According to a mean-field microkinetic model on rev-vdW-DF2 (worse than guessing on published processes), thermal ALD of TiAl on Al-terminated γ-TiAl(110) from Ti(N(CH3)2)3Cp, then AlI3, then H2 (doses: 10 Pa for 2 s then 100 Pa for 10 s then 100 Pa for 10 s, with 5 s purges) (remark: this model missed its lab check; the model has no sink for the precursor's carbon, so any that stays limits growth; saturation is unsure, as dense layers rebuild the surface; etching, with solid TiC favoured; that may be false, as this functional puts deposition too far uphill; the amount may depend on the film's assumed reach) has a net growth per cycle (GPC) of Al at 400 °C of -7.5 atoms/nm² and a net growth per cycle (GPC) of Ti at 400 °C of -7.5 atoms/nm². At the RPBE on rescaled PBEsol geometries level, the (110) facet of CoSi₂ (fluorite structure, unreconstructed, vicinal to (111), terraces terminated by a complete Si-Co-Si trilayer, third most stable edge termination in PBEsol at mid-range chemical potentials, lowest-coordinated atom 4-fold Co, Si deficit of 1 per period relative to bulk plus terraces) (remark: not checked against measurements) shows a vacuum work function of 4.28 eV. According to r²SCAN ΔSCF on r²SCAN+rVV10 geometries, a surface Al atom (bonded to 3 N, and to O of the adsorbate; 0.1 Å above the adsorbate-free surface's top heavy atom) beside reacted H2O (split into OH (on Al) and H (on N)) on clean AlN(10-10) slab (adsorbed at an areal density of 1.08/nm²) (remark: its lab check passed, but had no case like this; other products may be lower) has an Al 2p3/2 BE shift from the substrate signal of 0.30 eV, an initial-state component of the Al 2p3/2 binding energy shift with respect to the substrate line of -0.14 eV and a final-state (screening) contribution to the Al 2p3/2 binding energy shift from the substrate line of 0.44 eV. According to r²SCAN on r²SCAN+rVV10 geometries, an O atom (in CO; bonded to C) of reacted Mo(CO)6 (split into C5MoO5 (on Si) and CO (on Si)) on Si(100)-p(2×2) (clean, buckled dimers) (adsorbed at an areal density of 0.85/nm²) (remark: other products may be lower) has a ground-state partial charge on O from Bader analysis of -1.06 e. According to r²SCAN+rVV10, wurtzite Al0.83Sc0.17N with compensating vacancies on 4.17% of the cation sites and compensating vacancies on 4.17% of the N sites (stress-free, one quasi-random Al38Sc8N46 cell) has a density ρ of 3.193 g/cc, an effective polar phonon frequency perpendicular to c of 626 1/cm and an effective polar phonon frequency (∥ c) of 471 1/cm. According to r²SCAN+rVV10//rev-vdW-DF2, the reaction CH3N(CH3)CH2CH2NCH3* → CH3N(CH3)CH2CHNCH3* + H* on Ni/Si-terminated NiSi(111) (remark: the same calculation in rev-vdW-DF2 missed its lab check) has a forward activation barrier from the adsorbed reactant of 1.16 eV. According to rev-vdW-DF2, the elementary step CHCHC* → CHC* + CH* on the Co/Si termination of CoSi(100) in the presence of 16.2 preadsorbed Si atoms/nm² (surface cell area 1.17 nm²) (remark: not checked against measurements; the surface itself rearranges; the layer rearranges into a lower form than its reference; the layer is metastable) has a reaction energy with each species adsorbed separately of -0.58 eV. At the r²SCAN level, InSb in F-43m, cubic (under [100] uniaxial tensile stress) shows a relative change in volume ΔV/V0 under 15% tensile strain of 5.8 %, a relative change in volume ΔV/V0 under 17.5% tensile strain of 7.0 %, a relative change in volume ΔV/V0 under 20% tensile strain of 8.1 %, a relative change in volume ΔV/V0 under 22.5% tensile strain of 9.3 %, a relative change in volume ΔV/V0 under 25% tensile strain of 10.0 % and a relative change in volume ΔV/V0 under 27.5% tensile strain of 10.7 %. At the GGA-PBEsol level, the Ruddlesden-Popper phase Sr₅Ti₄O₁₃ (stress-free, space group Ccc2, the ideal Ruddlesden-Popper cell's axes a ≤ b, single domain at 0 K and fixed strain) (remark: the same calculation in r2SCAN+rVV10 missed its lab check; functionals disagree on whether it's polar; the soft mode is very sensitive to the pseudopotentials; seems to include a switch that may be irreversible; the cell is polar, so this may be a frozen ferroelectric's response) shows an εr along b between E = −1 and +1 MV/cm of 191, an induced polarisation along the b axis at 1 MV/cm, in the stiffer sense of 13.80 μC cm⁻², an energy stored per unit volume in a 1 MV/cm field along the stiffer of the ±b directions of 4.77 J/cm³, a P(1 MV/cm) − P(0) along the softer sense of b of 19.83 μC cm⁻² and a stored energy density at 1 MV/cm along the b axis for the softer field polarity of 4.70 J/cm³. According to GGA-PBEsol, the band of the antisymmetric N-H stretch of weakly hydrogen-bonded NH2 bonded to Si (7 modes per cell) at the reacting site before the step N-H* + MoCl5 → N-MoCl4* + HCl on β-Si₃N₄(0001) covered with NH₂ (6.0 nm⁻²) and NH (6.0 nm⁻²) (cell area 1.5 nm²) (remark: such values missed their lab check in r2SCAN+rVV10) has a harmonic freq. (intensity-weighted avg.) of 3509 1/cm. At the harmonic transition-state theory on optB88-vdW//rev-vdW-DF2 level, the reaction Al(C2H5)2(Cp)* → Al(C2H5)2* + (Cp)* on Al/Sc-terminated Al3Sc(111) (remark: the same calculation in rev-vdW-DF2 missed its lab check on barriers) shows a log10 of the forward rate constant in s⁻¹ at 200 °C of 12.4, a log10 of the forward rate constant in s⁻¹ at 300 °C of 12.6, a log10 of the forward rate constant in s⁻¹ at 400 °C of 12.8, a log10 of the reverse rate coefficient in s⁻¹ per surface site at 300 °C, for unit coverages of the reacting species of 2.6 and a log10 of the reaction probability per incident gas molecule at 300 °C of 0.0. At the ωB97M-V//ωB97X-D3(BJ) level, gaseous Rh(Me-amd)(C2H4)2 (name: (N,N'-dimethylacetamidinato)bis(ethylene)rhodium) shows a Rh 4d weight in the hole orbital created by vertical ionization of 82 %, a N 2p weight in the hole orbital created by vertical ionization of 6 %, a Rh 5s weight in the hole orbital created by vertical ionization of 6 % and a r.m.s. radius of the orbital that loses an electron on vertical ionisation of 1.3 angstrom.